First-principles data

DFT-r2SCAN predicts that orthorhombic InMgCa3 (space group Cmcm, No. 63) has a formation enthalpy of -0.30 eV atom⁻¹.

DFT-r2SCAN gives rhombohedral Ga2Zn2Mg2Ca (space group R-3m, No. 166) an unscreened free-carrier plasma energy ħω_p of 4.43 eV, a minimum unscreened plasma energy over polarizations of 3.33 eV, a position of the lowest plasmon resonance of 12.43 eV, a negative of the ratio of the real to the imaginary part of the permittivity at 633 nm of 0.01, an absorptance averaged over the solar spectrum in the opaque limit of 42 % and a T_vis of a 10 nm film of 16 %.

DFT-r2SCAN gives hexagonal GaCu2La (space group P6_3/mmc, No. 194) a magnetic polarization J of 0.033 T and a spin polarisation at the Fermi level of 31 %.

DFT-r2SCAN gives orthorhombic Li5PSe4F2 (space group Amm2, No. 38) a Li–F nearest-neighbor distance of 1.82 Å and a P–Se nearest-neighbor distance of 2.20 Å.